DFT results

We ran a collision-limit estimate on r2SCAN-D4//PBE0-D3(BJ) on the gas-phase reaction InCl2(NMe2) → InCl2 + NMe2 (remark: not checked against measurements) and found that its common logarithm of an upper bound on the high-pressure-limit rate constant in s⁻¹ at 200 °C is -2.8, its common logarithm of an upper bound on the high-pressure-limit rate constant in s⁻¹ at 300 °C is 1.1 and its common logarithm of an upper bound on the high-pressure-limit rate constant in s⁻¹ at 400 °C is 3.8. We ran ωB97X-D3(BJ) on gaseous SiHF⁻ (doublet, anion of: fluorosilylene) and found that its ZPE is 0.205 eV. We ran rev-vdW-DF2 on CH3CH* dissociation to CH3C* + H* at the (10-15) surface of ruthenium (remark: not checked against measurements) and found that its ΔE of reaction with adsorbates at infinite separation is -0.58 eV. We ran rev-vdW-DF2 on r2SCAN+rVV10 geometries on the reaction Si-C + H2O → Si-OH + H-C of one molecule with one Si-C bond in a-SiCN:H with 39 at.% H (modeled as Si36N22C28H54) (at one 1.91 Å bond picked for a low transition state, with the attacked Si bonded to 1 N and 3 C, and the leaving C to 4 Si at angles of 99°, 102° and 108° to the bond) (remark: barely checked against measurements; the glass is a bond-switching model; other bonds change too; probably about 0.2 eV too low, to judge by coupled cluster on molecules; the highest of 3 saddles) and found that its saddle-point energy (isolated molecule + pristine glass taken as zero) is 0.83 eV and its ETS − E(lowest state of the molecule beside the bond) is 1.00 eV. When one HF molecule in low-density amorphous SiO2 (at one cell's lowest site, centred 2.54 Å from the nearest atom of the undisturbed glass, closest contact H to O 1.64 Å) is calculated with r2SCAN on r2SCAN+rVV10 geometries (remark: not checked against measurements; the glass is a bond-switching model), the E(host + dissolved gas) − E(host) − E(free gas) is -0.38 eV. We ran r2SCAN on HSE06 geometries on the (V(Al) + F(O)) complex in corundum (alumina) (charge 0, spin 1, about C1 symmetry, nucleus: Al with 6 O at 1.82 to 1.99 Å, 1.93 Å from the atom with the most spin) (remark: the isotropic part lacks core polarization) and found that its ²⁷Al Fermi contact coupling A_iso is -10.6 MHz and its axial hyperfine coupling constant b of ²⁷Al with A∥ = a + 2b is 0.57 MHz. We ran r2SCAN+rVV10 on the reaction S-S + HF → S-F + H-S of one molecule with one S-S bond in GeS2 (amorphous) (at one 2.02 Å bond picked for a low product and as typical, with the attacked S bonded to 1 S and 1 Ge, and the leaving S to 1 S and 1 Ge at an angle of 105° to the bond) (remark: this method missed its lab check on reaction energies; a learned potential made the glass) and found that its energy of the product minus that of the free molecule plus the empty glass is 0.85 eV. We ran PBEsol + non-self-consistent spin-orbit coupling on rescaled r2SCAN geometries on a free-standing 2.35 nm thick (110) film of Nb (space group Im-3m) (10 atomic layers, 300 K, current along [001]) (remark: not checked against measurements) and found that its width-normalised Sharvin conductance GSh/W is 51.6 G₀/nm, its ballistic conductance per unit area is 1.72 ×10¹⁵ S/m², its Sharvin conductance per unit area relative to the bulk value is 0.872 and its conductivity relative to bulk at the same constant relaxation time is 0.793. We ran r2SCAN+rVV10 on the reaction [C4H9S]* + Mo(MeCp)(CO)2(NO) → [C4H9S]Mo(MeCp)(CO)(NO)* + CO (Mo(MeCp)(CO)2(NO) = dicarbonyl(methylcyclopentadienyl)(nitrosyl)molybdenum) at a full inhibitor layer of butanethiol (bound by BuSH → C4H9S* + ½ H2; 5.6 per nm²), less one molecule per cell, on TiN(100) (clean surface) (1.78 nm² cell) (remark: an unconfirmed saddle; other bonds change too; the reference layer relaxed to a lower form) and found that its atoms-in-molecules (AIM) charge of the reacting S atom at the transition state is -0.56 e, its atoms-in-molecules (AIM) charge of the reacting Mo atom at the transition state is 1.64 e and its atoms-in-molecules (AIM) charge of the reacting C atom at the transition state is 0.96 e. We ran r2SCAN on an extra Bi atom in fluorosilicate glass (SiOF) with 7% F (Fermi level at mid-gap) (remark: not checked against measurements; the glass is a bond-switching model) and found that its energetically favored charge state is 0.00 e. We ran r2SCAN+rVV10 with PBEsol's Born charges and ε∞ on rutile TiO2 with 1 Y for Ti and 1 P for Ti in 8 formula units (lowest arrangement found, stress-free, space group P1, the ideal rutile cell's axes a ≤ b, single domain at 0 K and fixed strain) (remark: this method missed its lab check; the cell is polar, so this may be a frozen ferroelectric's response; undoped rutile TiO2 comes out much too soft) and found that its relative permittivity εr in the b direction from the D–E chord between ±1 MV/cm is 50.2, its change in b-axis polarization from 0 to 1 MV/cm, for the stiffer sign of the field is 4.23 μC/cm2, its stored energy density U under an electric field of 1 MV/cm in the less polarizable sense along b is 2.08 J/cm³, its P(1 MV/cm) − P(0) along the softer sense of b is 4.48 μC/cm2 and its Wst (1 MV/cm, E ∥ b, softer sense) is 2.25 J/cm³. We ran ωB97M-V/SMD//B3LYP-D4 on the aqueous etch step in which acetic acid breaks the In-As bond of the InAs model cluster In(OH)2(H2O)-AsH2 (3 further explicit waters, etchant at 1 mol/L, a path on which the metal first binds the new group) (remark: this method missed its lab check; includes the metal's uptake of water; the metal may hold too few waters) and found that its electronic energy of the third intermediate relative to the separated reactants (with the bond whole and a new group other than water on the metal) is -52.2 kJ/mol and its electronic energy of the post-reactive complex measured from the reactants at infinite separation is -56.6 kJ/mol. We ran r2SCAN+rVV10 on a surface Hf atom (bonded to 6 O, and to O of the adsorbate; 1.9 Å below the adsorbate-free surface's top heavy atom; one of 2 alike) beside intact adsorbed CoCp(CO)2 on monoclinic HfO2(-111) hydroxylated to 2.3 bridged and 2.3 terminal OH groups/nm² (coverage 0.76 per nm²) (remark: a bond of the surface opens) and found that its minimum bond distance r_min(Hf–O) is 2.02 angstrom, its longest Hf-O bond distance is 2.25 angstrom and its distance from surface Hf to the bonded O atom of the adsorbate is 2.43 angstrom. We ran r2SCAN+rVV10 on B(NMe2)3 adsorbed on bare Cu(111) (coverage 1.14 per nm², intact) and found that its Bader charge on the adsorbate (net, positive for electron loss) is -0.01 e and its adsorbate-induced work-function shift, Δφ is -0.95 eV. When the aqueous equilibrium [Cu(H2O)4]⁺ + C5H7O2⁻ ⇌ [Cu(C5H7O2)(H2O)] + 3 H2O (ligand, in any protonation state: acetylacetonate) is calculated with ωB97M-V/SMD//B3LYP-D4 with 12 explicit outer waters plus a DLPNO-CCSD(T) correction found without them (remark: the same calculation in ωB97M-V/SMD missed its lab check; the method's mean absolute error on like measurements is 2.3 log units), the log10 K_assoc at T = 25 °C is 7.6. When an O atom (bonded to 3 In and 1 Zn; 2.94 Å from the defect) at interstitial H (charge +1; as a hydroxyl; nearest metals In at 2.4 Å, In at 2.6 Å, In at 2.8 Å, In at 2.9 Å and In at 3.4 Å) in amorphous In-Ga-Zn oxide (In:Ga:Zn = 3:1:2) is calculated with r2SCAN (remark: not checked against measurements; a learned potential made the glass; without the cell's charged background, about 0.2 eV higher per unit of positive charge; with the core hole its sign may differ), the initial-state O 1s core-level binding energy shift relative to the O average in the defect-free film is 0.20 eV and the initial-state O 1s core-level shift (CLS) from the same atom's binding energy in the pristine structure is -0.06 eV.